We ran AM05 on the (11-20) surface plane of GaAl2P3 (space group P3m1, no. 156) (5.8 Å thin film) and found that its ionization potential (IP) is 5.34 eV.
We ran HSE06@PBE on the (10-10) surface of Cd5MgS5Se (space group P31m) (6.2 Å film) and found that its ionization potential (IP) is 6.73 eV.
We ran HSE06 on the (11-20) surface plane of In2AlSb2As (space group P3m1, no. 156) (6.6 Å thin film) and found that its ionization potential (IP) is 5.18 eV.
When a free-standing 2D crystal of Sb4Se3Te3 is calculated with HSE06 (remark: doubtful), the ionization potential (IP) is 4.70 eV.